Formula & Symmetry & Case & Functional & Remark & Result \\
\hline
reaction Hf(N(CH3)2)CpN* + H* → HfCpN* + HN(CH3)2* on Hf/N-terminated HfN(100) & - & - & RPBE//rev-vdW-DF2 & this method puts whole depositions too far uphill & reaction energy at infinite separation of the adsorbed species 1.24 eV \\
wurtzite GaN & P63mc & Na on Ga's site, charge -2, C3v symmetry, local vibrational mode: the 7th highest of 7, mainly a stretch of N-Na, in a phonon gap & DFT-r2SCAN & its lab check passed, but had no case like this & harmonic wavenumber 496 cm⁻¹; harmonic LVM frequency for ¹⁵N instead of ¹⁴N at one nitrogen located 2.20 Å from the defect sodium 485 cm⁻¹ \\
amorphous gallium-zinc oxide (2:1 Ga:Zn) & - & O atom (neighbours Ga at 1.82 Å (which has 4 O), Ga at 1.94 Å (4 O), Zn at 2.02 Å (5 O); 3.71 Å from the defect) at interstitial H (charge -1; as H on metal; nearest metals Zn at 1.6 Å, Ga at 1.8 Å, Ga at 2.9 Å, Zn at 3.1 Å and Zn at 3.2 Å) & LAK on r²SCAN geometries & such values missed their lab check; a learned potential made the glass; usually not the lowest form at this charge & C_Q (e²qQ/h) of ¹⁷O 4.87 MHz; η$_{Q}$ 0.86 \\
ordered In$_{0.5}$Al$_{0.5}$P & #115 & interstitial sodium atom, in the growth that favours it most, with chemical potentials relative to the elements of -0.6 eV for Na & r²SCAN with HSE06 band edges + a hydrogenic model with r²SCAN's band mass & a lower state may be missing; not checked against measurements & E$_{f}$(q = 0, E$_{F}$ = E$_{VBM}$) 2.28 eV \\
molybdenum & #229 & substitutional-interstitial Ni-O pair (Ni on the Mo site), 108-site supercell, 2.76 Å apart, sharing no host neighbours, O beside 5 Mo & DFT-r2SCAN & - & d$_{min}$(O-Mo) 1.93 Å \\
amorphous In-Ga-Zn oxide (In:Ga:Zn = 1:3:6) & - & Zn atom (neighbours O at 1.95, 1.97 and 2.12 Å; H at 1.57 Å; nearest metal Zn at 2.79 Å; 1.57 Å from the defect) at interstitial H (charge -1; as H on metal; nearest metals Zn at 1.6 Å, Zn at 1.9 Å, Zn at 2.7 Å, Ga at 2.9 Å and Zn at 3.3 Å) & r²SCAN ΔSCF & not checked against measurements; a learned potential made the glass; usually not the lowest form at this charge; includes a lasting rearrangement of the glass; without the cell's charged background, about 0.2 eV higher per unit of positive charge & Zn 2p XPS binding energy shift vs. the mean over Zn atoms in the defect-free film 0.10 eV \\
melt-quenched amorphous InGaZnO$_{4}$ (quench rate 270 K/ps) & - & O atom (of a hydroxyl; neighbours Ga at 1.89 Å (which has 5 O), In at 2.27 Å (6 O), Ga at 2.31 Å (5 O); H at 1.002 Å; 1.0 Å from the defect) at interstitial H (charge +1; as a hydroxyl; nearest metals Ga at 2.5 Å, Ga at 2.6 Å, Ga at 2.7 Å, In at 2.8 Å and Zn at 2.8 Å) & LAK with a full core hole on r²SCAN geometries & such values missed their lab check; a learned potential made the glass & chemical shift of the O K absorption edge onset vs. the same atom with the defect absent 1.66 eV; O K-edge NEXAFS centroid shift referenced to the same atom without the defect 0.86 eV \\
dissociative electron capture by gaseous La(NCO)$_{3}$ to form the La(NCO)$_{2}$⁻ anion and neutral NCO & - & - & r²SCAN-D4//ωB97X-D3(BJ) & not checked against measurements & thermochemical threshold E$_{th}$(0 K) 3.77 eV \\
(101) surface of α-cristobalite SiO$_{2}$ with 4.9 Q³ silanols/nm² & - & band of the O-H stretch of weakly hydrogen-bonded OH bonded to Si (one mode per cell) at the reacting site after the step O-SiMe3* + GaMe3 → O-GaMe2* + SiMe4 (earlier: SiMe3(NMe2) binds at O-H and loses NMe2 as HNMe2), 1.6 nm² cell & r²SCAN+rVV10 & such values missed their lab check in r2SCAN+rVV10; the product may have lower forms & harmonic wavenumber 3646 cm⁻¹; vibrational wavenumber in the harmonic approximation with hydrogen exchanged for deuterium 2657 cm⁻¹ \\
SiH$_{3}$CH$_{3}$* → CH$_{3}$* + SiH$_{3}$* on MnP-type RhSi(011) (axes b < a < c), Si termination, 12.6 Si per nm² precoverage & - & 1.58 nm² cell & harmonic transition-state theory on RPBE//rev-vdW-DF2 & the search may have missed a lower arrangement of the layer & log10 of the reverse rate constant in s⁻¹ at 300 °C, per site at unit coverages -10.3; log10 of the reactive uptake coefficient per gas-surface collision at T = 300 °C -20.6 \\
c-elemental silicon & - & gold on a lattice site paired with an interstitial vanadium atom, in its lowest form at each charge & DD-r²SCAN & the spin is unsure & (0/1−) acceptor level above the valence band 0.72 eV; dε(0/-1)/dP, referenced to the VBM -3 meV/GPa; pressure dependence of the (0/-1) level depth below E$_{C}$, d(E$_{C}$ − E$_{T}$)/dP -14 meV/GPa \\
SiO$_{2}$ on the polar planes of SiC (4H polytype) & - & O atom (bonded to 1 Si at 1.59 Å and 1 Sb at 1.94 Å with an angle of 142°; bonded to the added Sb; 4.8 Å into the amorphous SiO2 from the interface at the Si face (0001) of 4H-SiC) at a Si dangling bond (backed by three O) with Sb in place of the Si (charge 0; 4.8 Å into the amorphous SiO2 from the interface at the Si face (0001) of 4H-SiC) in a stack & r²SCAN ΔSCF on HSE06 geometries & atoms' shifts narrowly missed their lab check; one small model of the interface & core-level shift (CLS) of O 1s from its mean binding energy inside the pristine (defect-free) amorphous SiO$_{2}$ -1.20 eV \\
[Pt(C$_{2}$O$_{4}$)(H$_{2}$O)$_{2}$] = [Pt(C$_{2}$O$_{4}$)(OH)(H$_{2}$O)]⁻ + H⁺ in aqueous solution & - & ligand, in any protonation state: oxalate & PBE0-D3(BJ)/SMD//B3LYP-D4 with 12 explicit outer waters & the same calculation in ωB97M-V/SMD missed its lab check; the method's mean absolute error on like measurements is 2.2 log units & negative base-10 logarithm of the acid dissociation constant at 25 °C 4.8 \\
AlN (10-10) facet with one Al–OH bond per top Al and one N–H bond per top N & - & reaction O-H* + TiCl4 → O-TiCl3* + HCl (first ligand exchange), 0.93 nm² cell & r²SCAN+rVV10 & other bonds change too & post-reaction HOMO level of the slab relative to E$_{vac}$ (any gaseous by-product removed) -7.72 eV; E$_{LUMO}$ − E$_{vac}$ of the slab after reaction, with any gaseous byproduct removed -4.42 eV; difference in surface-normal dipole per cell, reacted surface without any gaseous product minus the step's starting surface (positive towards the vacuum) -0.57 e Å \\
bixbyite indium sesquioxide & #206 & cobalt-on-indium substitution, on the In site with 6 O neighbours at a mean 2.18 Å, net spin 1 μB at charge +1 and 2 μB at charge 0, in a metastable form at charge 0 & DFT-HSE06 & a lower electronic state was found; the host also self-traps holes; such energies were too low in their lab check & vertical optical emission energy, defect to valence band, charge 0 before capture 0.25 eV; vertical photoionization energy for hole emission from charge state +1 2.23 eV \\
amorphous In-Ga-Zn-O (In:Ga:Zn = 5:1:6) & - & Zn atom (bonded to 4 O; 3.15 Å from the defect) at an O vacancy holding one H (charge -1; as H on metal; the missing O was bonded to 2 In and 2 Zn; nearest metals Zn at 1.8 Å, In at 1.9 Å, In at 1.9 Å, Zn at 2.5 Å and Zn at 3.1 Å) & HSE06 on r²SCAN geometries & such values missed their lab check; a learned potential made the glass; the structure isn't a minimum in HSE06; metals trap two of the electrons, and in HSE06 such forms are almost never as stable as charge +1 & nuclear quadrupole coupling constant C_Q of ⁶⁷Zn -17.2 MHz \\